{"formula": "Mg2ZrNi9", "sg": "R-3m", "xc": "r2SCAN", "magnitude of C_Q(Zr) [MHz]": 35.8, "position of the highest-frequency peak in the zirconium NQR spectrum [MHz]": 10.7}